First-principles data

Task: estimate the r²SCAN result for titania (C2/m).
Answer: bulk modulus B 173 GPa
Measurements on TiO2 (phase not stated) find a bulk modulus of 214 GPa.

Q: What does r²SCAN give for BiPt₅Fe (P4/mmm)?
A: The bulk modulus B is 172 GPa.